Computed values

Q: What does HSE give for triclinic LaY3Ag4Te8 in P1, no. 1?
A: The frequency of the highest optical mode at Γ in the computed cell is 183.1 cm^-1 and the energy relative to the composition-weighted average of YAgTe2 and LaAgTe2 in their P212121 forms is 3.229 meV/atom.

Q: What does GGA-PBEsol give for rhombohedral KRhO2 in R-3m, no. 166?
A: The ΔH_f is -1.14 eV per atom.

Task: estimate the optB88-vdW result for monoclinic Cd2BN2Cl in C2/c, no. 15.
Answer: volume per atom 16.9 Å3/atom

Task: estimate the GGA-PBEsol result for orthorhombic CuInSSe in I212121, no. 24 (-2.25% strain along the [001] axis, no transverse cell relaxation).
Answer: energy difference ΔE with respect to the unstrained lattice 3.218 meV/atom and σ (uniaxial, tension positive) -2.077 GPa